{"formula": "RuNiCuAl3", "sg": "P4mm", "xc": "hybrid DFT (HSE06)", "elastic constant C33 [GPa]": 196.0, "elastic constant C44 [GPa]": 106.5, "polycrystalline Poisson's ratio ν (Hill average)": 0.276, "polycrystalline P-wave velocity [km/s]": 6.424, "polycrystalline transverse sound velocity [km/s]": 3.575, "elastic Debye temperature θ_D [K]": 506.9}
{"formula": "TaNiSi", "sg": "P-62m", "xc": "DFT (r2SCAN)", "phonon contribution to the basal-plane electrical resistivity at 300 K [μΩ-cm]": 193.2, "c-axis electron-phonon resistivity at 300 K [μΩ-cm]": 70.05, "λ_ep": 0.707, "electronic mean free path ℓ at 300 K [nm]": 2.315}
{"formula": "PbZn3Se2Te2", "sg": "Amm2", "xc": "vdW-DF3-opt1", "ΔE_f [eV/atom]": -0.40}
{"formula": "Sc2In3GaN6", "sg": "C2/m", "xc": "DFT-PBEsol", "static ε_r": 52.7}